DFT results

GAM predicts that the Mo₂Ru₃W(11-20) surface (P-6m2) (6.9 Å thick film) has a WF of 4.0 eV.
DFT-PBEsol gives GaTiZn (P-6m2) a density of states within about 0.2 eV of the Fermi energy of 0.428 states/eV per atom, an average band velocity magnitude at EF of 3.501 10⁵ m/s, a Hill shear modulus of 86.37 GPa, an E_Hill of 210.5 GPa, a C11 of 246.0 GPa and a C12 of 83.03 GPa.
DFT-PBEsol gives the (001) surface of Co5Pt6Ni (Immm) (11.3 Å film) a net magnetization of 1.0 μB per atom.
LAK gives the aluminum orthoniobate(010) surface (C2/c) (10.1 Å thick film) a calculated Eg^dir of 3.570 eV.
DFT (LDA) predicts that a neutral Pt vacancy (6-fold site) in MnPt3O6 (Cmmm) (30-atom cell, from the pure elements) (remark: not the ground state; doubtful: it includes the strain energy of another functional's geometry) has a formation energy of 1.6 eV.
HISS gives the Al₂AsInP₂(10-10) surface (P6₃mc) (3.5 Å thick film) a CBM depth below vacuum of 2.8 eV.
DFT-r2SCAN gives Bi(S) in gadolinium sulfofluoride (P4/nmm) (1 out of 8) a cell spin magnetic moment of 57 μB and a max. atomic spin moment ms of 7.016 μB.
DFT-PBEsol predicts that v(Cl)× in Ba₃ClInSe₄ (I4/mcm) (36-site supercell, all Δμ = 0 relative to the elemental phases) has a formation energy of 4.0 eV.